When Ba2ZrFeO6 (Fm-3m) is calculated with DFT (r2SCAN) (remark: doubtful: it includes the strain energy of another functional's geometry), the formation energy is -2.9 eV atom⁻¹.

When WCrO6 (P4cc) is calculated with rSCAN (remark: doubtful: it includes the strain energy of another functional's geometry), the formation energy is -1.8 eV atom⁻¹.

We ran DFT (r2SCAN) on K3ClI2 (P-3m1) and found that its formation energy is -1.9 eV atom⁻¹.

We ran PET-OMat-S (machine-learned potential) on ordered Sc0.625In0.375N (Pmm2) and found that its formation energy is -1.1 eV atom⁻¹.

We ran WC on MnFe2Pt3 (P4/mmm) (remark: doubtful: it includes the strain energy of another functional's geometry) and found that its formation energy is -0.2 eV atom⁻¹.

We ran LAK on TaHf5C4Si2 (P-3m1) (remark: doubtful: it includes the strain energy of another functional's geometry) and found that its formation energy is -0.8 eV atom⁻¹.

When InAlO3 (P63/mmc) is calculated with DFT (PBEsol), the formation energy is -2.4 eV atom⁻¹.

We ran SevenNet-0 (machine-learned potential) on LaAs (P63/mmc) (started as NiAs type) and found that its formation energy is -1.5 eV atom⁻¹. When LaAs (NaCl structure, Fm-3m) is measured, the formation enthalpy is -73 kcal/mol.